First-principles data

## BaAu2SnS4 (C2221), holes
HSE06 + spin-orbit coupling results
(PF/τ)_max (300 K): 3.0 ×10¹⁰ W/(m K² s)
(PF/τ)_max (600 K): 7.8 ×10¹⁰ W/(m K² s)
(PF/τ)_max (900 K): 13 ×10¹⁰ W/(m K² s)